Calculated properties

GaAl₂P₃ (gallium aluminum phosphide) [P3m1, trigonal], -0.8% uniaxial strain along [0001] by r²SCAN -> lattice constant a 3.871 Å, lattice constant c 9.388 Å, density 2.953 g/cm³, mean distance to the nearest neighbour 2.357 Å, shortest distance from P to its first shell of neighbours 2.354 Å, longest distance from P to its first shell of neighbours 2.366 Å
HfCuIr₂Co₂Al₂ [P4̄m2, tetragonal], -3% biaxial strain in the (001) plane by r²SCAN -> lattice constant a 4.093 Å, lattice constant c 6.273 Å, density 12.62 g/cm³, mean distance to the nearest neighbour 2.553 Å, shortest distance from Ir to its first shell of neighbours 2.541 Å, longest distance from Ir to its first shell of neighbours 3.285 Å
Hf₃Ni₄Ge₄ (hafnium nickel germanide) [Immm, orthorhombic] by r²SCAN -> lattice constant a 3.881 Å, lattice constant b 6.463 Å, lattice constant c 12.83 Å, density 10.95 g/cm³, mean distance to the nearest neighbour 2.478 Å
intermetallic W₂Pt₂AlCu [P2₁/m, monoclinic] by r²SCAN -> lattice constant a 5.460 Å, lattice constant b 2.747 Å, lattice constant c 11.75 Å, density 15.99 g/cm³, mean distance to the nearest neighbour 2.641 Å, β of the conventional cell 90.65 °
GeBiSbTe₄, 2D sheet by HSE06 -> lattice constant a 4.256 Å, lattice constant b 7.377 Å, mean distance to the nearest neighbour 2.930 Å, height between the outermost atoms 11.24 Å
YFe₂GeP [I4mm, tetragonal], +1.2% uniaxial strain along [110] by r²SCAN -> lattice constant a 3.921 Å, lattice constant c 9.610 Å, density 6.839 g/cm³, mean distance to the nearest neighbour 2.380 Å, shortest distance from Y to its first shell of neighbours 3.019 Å, longest distance from Y to its first shell of neighbours 3.921 Å
VTi2Si3C6 [P3m1], +1% uniaxial strain along [11-20] by r²SCAN -> lattice constant a 3.168 Å, lattice constant c 15.81 Å, density 3.639 g/cm³, mean distance to the nearest neighbour 1.922 Å, shortest distance from Si to its first shell of neighbours 1.885 Å, longest distance from Si to its first shell of neighbours 1.931 Å
MoZnO₂ (molybdenum zinc oxide) [R3̄m, rhombohedral] by r²SCAN -> lattice constant a 2.795 Å, lattice constant c 20.78 Å, density 6.848 g/cm³, mean distance to the nearest neighbour 2.097 Å